When one Bi adatom on free-standing 1L 1H-MoS2 with one substitutional Re (Re_Mo) is calculated with rev-vdW-DF2 on r²SCAN+rVV10 geometries (remark: the same calculation in r2SCAN+rVV10 missed its lab check), the binding energy (at its deepest site, against the free atom, positive if bound) is 0.43 eV, the energy relative to the free atom (at the transition state for passing through) is 5.77 eV, the energy relative to an adatom on the pristine sheet (at its deepest site) is -0.03 eV and the energy relative to an adatom on the pristine sheet (at the transition state for passing through) is 6.17 eV.

We ran rev-vdW-DF2//r²SCAN+rVV10 on the reaction HBr(g) → HBr(surface, split or whole) on initially bare α-Al2O3(0001), after adsorbing 10.2 HBr per nm² (1.37 nm² cell) (remark: not checked against measurements; a rebuilt layer, which a real surface needn't reach) and found that its mean reaction energy (from zero up to this coverage) is -0.68 eV and its mean reaction energy (from 7.3 per nm² up to this coverage) is 1.11 eV.

When the reaction O-H* + SiMe3Cl → O-SiMe3* + HCl (SiMe3Cl = chlorotrimethylsilane) on a-SiO2 slab with 4.1 surface OH per nm² (1.45 nm² supercell, gas pressure 10 Pa) is calculated with transition-state theory on rev-vdW-DF2//r²SCAN+rVV10 (remark: this method missed its lab check on sticking probabilities; one patch of a glass that a learned potential made; the slab has a lower form), the Arrhenius activation energy of the reaction from the adsorbed state (250 °C) is 1.38 eV, the log10 of the rate constant of the reaction from the adsorbed state in s⁻¹ (250 °C) is -2.0, the log10 of the reverse rate constant in s⁻¹ (250 °C) is -0.5 and the log10 of the reaction probability per collision (250 °C) is -11.4.

We ran DFT-PBEsol on a Ta vacancy in a stack of amorphous HfO2 between TaN(001) electrodes (interface 1, electrode-side interfacial plane, coordination 5 N + 1 O, 8.0×10^13 cm^-2) (remark: one site in one model; the oxide holds a little charge at the Fermi level; only its sign was checked against measurements) and found that its shift of the electron barrier (positive if the effective work function rises) is 0.08 eV.

When the transition state in the aqueous cleavage of the Ge-H bond of Ge(SiH3)3-H (a cluster model of SiGe) by water (3 further explicit waters, in pure water, direct path with no adduct; at this point: Ge-O forms, Ge-H breaks and H transfer) is calculated with ωB97M-V/SMD//B3LYP-D4, the Ge-H Wiberg bond order (bond to the leaving group) is 0.52, the intrinsic atomic orbital charge on the central Ge is 0.13 e, the intrinsic atomic orbital charge on the leaving H is -0.30 e and the Ge-O Wiberg bond order (forming bond) is 0.35.

We ran r²SCAN+rVV10 on the reaction Y-O + H2O → Y-OH + H-O of one molecule with one Y-O bond in amorphous Y2Si2O7 (at one 2.37 Å bond picked as typical, with the attacked Y bonded to 7 O, and the leaving O to 1 Si and 2 Y at angles of 87° and 129° to the bond, with the molecule beside it, before it reacts) (remark: a learned potential made the glass; other bonds change too) and found that its Bader charge of the attacked Y is 2.30 e, its Bader charge of the leaving O is -1.55 e, its Bader charge of the molecule's O is -1.33 e and its Bader charge of the transferred H is 0.65 e.

When the reaction Ru(tmm)(CO)3 → C7H5O3Ru* + H* (by C-H scission; Ru(tmm)(CO)3 = tricarbonyl(trimethylenemethane)ruthenium) at a full inhibitor layer of trimethoxy(propyl)silane (bound by Si(nPr)(OMe)3 → SiC5H13O2* + CH2O* + ½ H2; 2.0 per nm²) on bare W(110) (1.48 nm² cell) is calculated with optB88-vdW//r²SCAN+rVV10 (remark: not checked against measurements; the inhibitors move aside, over an unknown barrier), the reaction energy (from the separated reactants to the adsorbed products) is 0.24 eV.

We ran r²SCAN + harmonic transition-state theory on a Si dangling bond (backed by one Ge, one O and one Si) near the interface of HfO2/SiO2 on Si0.5Ge0.5(001) strained to Si (0.7 Å into the Si0.5Ge0.5 from interface 1, the upper (001) face of Si0.5Ge0.5 against SiO2, total charge 0, reaction: Si• + H2O → Si-OH + H) (remark: one path at one site in one model; the released atom ends up bonded, not free; only H's modes are counted, with one too many at the saddle; no tunnelling; not checked against measurements) and found that its kinetic isotope effect on the forward rate, hydrogen over deuterium (at 125 °C) is 0.9 and its kinetic isotope effect on the forward rate, hydrogen over deuterium (at 400 °C) is 0.9.